Simulation summary

the reaction CF3CO* → CF2CO* + F* on Ru(0001)
functional: r2SCAN+rVV10//rev-vdW-DF2
remark: the same calculation in rev-vdW-DF2 missed its lab check
energy barrier for the surface reaction from the adsorbed initial state: 0.79 eV